a CuInP2S6-type monolayer of CuGaP2Se6 at the transition state of uniform reversal with its dipole opposite to the polar form's (polar form with dipole up, applied vertical field D/ε0, positive upward, atoms fixed) was studied in PBEsol (remark: not checked against measurements), where its energy relative to its polar form at 2 V/nm equals 46.91 meV per 10-atom cell.